Simulation summary

Crystal  Case  Theory  Remark  Apsis of the collision at 1 eV [Å]  Apsis of the collision at 3 eV [Å]  Apsis of the collision at 10 eV [Å]  Apsis of the collision at 30 eV [Å]  Apsis of the collision at 100 eV [Å]  Apsis of the collision at 300 eV [Å]
pair of neutral Te and Ba atoms in vacuum  lowest electronic state found, head-on collision, vs. center-of-mass energy  scalar-relativistic r²SCAN  not checked against measurements  2.218  2.134  1.946  1.674  1.330  1.028